low-density amorphous InGaZnO$_4$ (5.24 g/cm³), Ga atom (bonded to 4 O; 2.96 Å from the defect) at an O vacancy holding two H (charge 0; as two H on metals; the missing O was bonded to 2 Ga and 1 Zn; nearest metals Ga at 1.9 Å, Zn at 2.1 Å, Ga at 2.2 Å, In at 3.4 Å and Ga at 3.7 Å) by r2SCAN (remark: not checked against measurements; a learned potential made the glass; with the core hole its sign may differ) → initial-state Ga 1s core-level binding energy shift relative to the Ga average in the defect-free film 0.03 eV, initial-state Ga 1s core-level shift (CLS) from the same atom's binding energy in the pristine structure 0.00 eV